1. HfO2 (Pca21), La on Hf's site next to Si on Hf's site: DFT-HSE06 metastable (-/2-) CTL above the VBM 5.44 eV, metastable (-/2-) CTL below the CBM 0.64 eV